{"compound": "hexagonal GaLiC", "space_group": "#194", "method": "DFT (LDA)", "m_h* (harmonic average over directions) [m_0]": 0.367}
{"compound": "triclinic GaNaCl3Br", "space_group": "#1", "method": "PBEsol+D3(BJ)", "m_h* (harmonic average over directions) [m_0]": 1.968}
{"compound": "monoclinic C5H5NO3S", "space_group": "#14", "system": "at 6 GPa", "method": "rMS-RPBEl", "remark": "doubtful", "m_h* (harmonic average over directions) [m_0]": 5.516}
{"compound": "rhombohedral TaAl2KO6", "space_group": "#148", "method": "BEEF-vdW", "remark": "doubtful", "m_h* (harmonic average over directions) [m_0]": 2.546}
{"compound": "orthorhombic AlBN2", "space_group": "#39", "method": "r2SCAN+rVV10", "m_h* (harmonic average over directions) [m_0]": 0.989}
{"compound": "tetragonal AlGaZnS4", "space_group": "#82", "system": "+2.4% biaxial strain in the (001) plane", "method": "PBEsol+D3(BJ)", "m_h* (harmonic average over directions) [m_0]": 0.551}
{"compound": "trigonal IrMgCsCl6", "space_group": "#149", "method": "HLE17", "remark": "doubtful", "m_h* (harmonic average over directions) [m_0]": 4.636}
{"compound": "cubic ZnKRbSe", "space_group": "#216", "method": "DFT-r2SCAN", "m_h* (harmonic average over directions) [m_0]": 0.653, "arithmetic mean of the Voigt and Reuss shear moduli [GPa]": 9.80, "Young's modulus (Voigt–Reuss–Hill average) [GPa]": 24.87, "C11 [GPa]": 27.06, "C12 [GPa]": 13.33}